According to WC, MnCoAl2 (space group P4/mmm) has a volume of 11.9 Å³/atom. At the MACE-MPA-0 (machine-learned potential) level, rhombohedral Ru3Co2Ni5 (space group R-3m, no. 166) shows a lowest optical phonon at the zone centre (negative if imaginary) of 60.29 cm⁻¹. According to PET-OMat-S (machine-learned potential), ZrAgZn2 (space group Fm-3m) has a shear modulus (Hill average) of 39.27 GPa, a Young's modulus (Hill average) of 104.4 GPa, an elastic constant C11 of 137.3 GPa, an elastic constant C12 of 84.11 GPa, an elastic constant C44 of 50.99 GPa and a Poisson's ratio (Hill average) of 0.329. According to MACE-MPA-0 (machine-learned potential), TaMoFe4 (space group P-3m1) (+2.4% biaxial strain in the (0001) plane, other dimensions held) has an energy relative to the unstrained cell of 16.96 meV/atom and a mean in-plane stress, positive in tension of 8.367 GPa. At the r2SCAN meta-GGA level, Cd2SeTe (space group P4/nmm) shows a density of states within about 0.2 eV of the Fermi level of 0.218 states/eV per atom. At the MS-B86bl level, tetragonal Mn3Pt (space group P-4m2, no. 115) (biaxially strained by +3% in the (100) plane) shows a density of states within about 0.4 eV of the Fermi level of 0.666 states/eV per atom and a largest spin moment on one atom of 3.426 μB. When unstrained Mn3Pt (phase not stated) is measured, the ordered moment is 3 μB (for Mn, 77 K, atomically ordered). At the r2SCAN+rVV10 level, cyclohexasulfur (S) (biaxially strained by -2.25% in the (11-20) plane) shows an onset of strong absorption (10 per μm) of 3.067 eV, a reflectance at 589 nm of 22.90 %, a refractive index at 589 nm of 2.835, an extinction coefficient at 589 nm of 0.006, a refractive index at 193 nm of 1.472 and an extinction coefficient at 193 nm of 1.302. As measured, unstrained S (Fddd) has a refractive index of 2.038 (native sulphur). At the DFT (PBEsol) level, tetragonal NiLi8 (space group I4/mmm, no. 139) shows a volume of 16.6 Å³/atom. According to HSE06 hybrid DFT, Sc2In3BN6 (space group P3m1) has a mean electron effective mass of 0.36 m_e. According to PET-OMat-S (machine-learned potential), Mo5Ga2C3 (space group R-3m) has an elastic constant C44 of 122.9 GPa, a Poisson's ratio (Hill average) of 0.284, a longitudinal speed of sound in a polycrystal of 6.156 km/s, a transverse speed of sound in a polycrystal of 3.382 km/s and an elastic Debye temperature of 479.2 K. At the rVV10 level, monoclinic C14H24N2NiO15P4 (space group C2/c, no. 15) (P = 2 GPa) (remark: without LO-TO splitting) shows a highest zone-center phonon frequency of 3243 cm-1. At the DFT (PBEsol) level, tetragonal UFe2Si2 (space group I4/mmm, no. 139) (ε_biax = +2.25% in the (001) plane, all other strains zero) shows a density of states within about 0.2 eV of the Fermi level of 1.046 states/eV per atom, a spin polarisation near the Fermi level of 29.00 %, a largest spin moment on one atom of 1.033 μB, an energy relative to the unstrained cell of 19.90 meV/atom and a mean in-plane stress, positive in tension of 9.223 GPa. According to PET-OMAD-S+D3(BJ) (machine-learned potential), α-Al4SiC4 (biaxially strained by -2% in the (0001) plane) has an energy relative to the unstrained cell of 13.54 meV/atom and a mean in-plane stress, positive in tension of -10.38 GPa. According to SevenNet-0 (machine-learned potential), cubic K2NaNF6 (space group Fm-3m, no. 225) has a longitudinal speed of sound in a polycrystal of 5.692 km/s, a transverse speed of sound in a polycrystal of 3.191 km/s and an elastic Debye temperature of 441.3 K. According to BEEF-vdW, tetragonal Rb3NbO4 (space group I-42m, no. 121) has a hole mass (harmonic mean over directions) of 4.624 m_e, a shear modulus (Hill average) of 7.49 GPa, a Young's modulus (Hill average) of 20.56 GPa, an elastic constant C11 of 37.38 GPa and an elastic constant C12 of 19.88 GPa. According to r2SCAN meta-GGA, rhombohedral W3VCrN5 (space group R3m, no. 160) (P = 4.5 GPa) (remark: not the ground state) has a calculated band gap of 0.00 eV.